Co4B3 in C2/c, +1% [100] uniaxial strain, lateral dimensions fixed; PET-OMat-S (machine-learned potential); strain-induced change in total energy: 1.206 meV per atom; uniaxial stress (tension positive): 4.621 GPa
Rh3NdC in Pm-3m, under biaxial strain of -1.5% in the (001) plane; DFT-PBEsol; strain-induced change in total energy: 6.798 meV per atom; mean in-plane stress (negative in compression): -5.075 GPa
GaInPAs in P3m1, under biaxial strain of +2% in the (0001) plane; SevenNet-l3i5 (machine-learned potential); strain-induced change in total energy: 6.979 meV per atom; mean in-plane stress (negative in compression): 2.163 GPa
AlGa3As3Sb in Cm, shear strain of +1.8% between the [010] and [100] directions; GFN1-xTB (tight binding); strain-induced change in total energy: 0.508 meV per atom; shearing stress (τ): 0.369 GPa
Al3CoIr2 in C2/m, +2.4% [010] uniaxial strain, lateral dimensions fixed; SevenNet-0 (machine-learned potential); strain-induced change in total energy: 5.353 meV per atom; uniaxial stress (tension positive): 5.238 GPa
spinel cadmium indate, under biaxial strain of -1% in the (110) plane; DFT-PBE; strain-induced change in total energy: 1.851 meV per atom; mean in-plane stress (negative in compression): -2.010 GPa
GeSiN2O in P21, under biaxial strain of +2.4% in the (001) plane; DFT-PBE; strain-induced change in total energy: 11.33 meV per atom; mean in-plane stress (negative in compression): 5.667 GPa
WC-type niobium nitride, (10-10) plane strained biaxially by -3.6%, remaining dimensions unchanged; PET-OMat-S (machine-learned potential); strain-induced change in total energy: 80.28 meV per atom; mean in-plane stress (negative in compression): -35.13 GPa
Al3Zr10Sb3 in P-62m, under biaxial strain of +1.2% in the (0001) plane; SevenNet-l3i5 (machine-learned potential); strain-induced change in total energy: 3.200 meV per atom; mean in-plane stress (negative in compression): 1.915 GPa
SiO2 in Fd-3m, -2.4% uniaxial strain along [001]; PET-OMAD-S (machine-learned potential); strain-induced change in total energy: 2.338 meV per atom; uniaxial stress (tension positive): -1.757 GPa
WMoS2Se2 in P3m1, -4.5% biaxial strain in the (0001) plane; GFN1-xTB (tight binding) (remark: doubtful: it relaxed to a cell whose proportions differ from the given one's by over 8%); strain-induced change in total energy: 48.27 meV per atom; mean in-plane stress (negative in compression): -10.33 GPa
SrCaCu2O4 in P4/mmm, -1% biaxial strain in the (110) plane; PET-OMat-S (machine-learned potential); strain-induced change in total energy: 1.978 meV per atom; mean in-plane stress (negative in compression): -2.526 GPa